Simulation summary

With r²SCAN, we obtain for Dy3Ga9Pd2 [Immm, No. 71] a universal anisotropy index of 0.82. With r²SCAN, we obtain for AgSnSrZn2 [Imm2, No. 44] a universal anisotropy index of 1.9.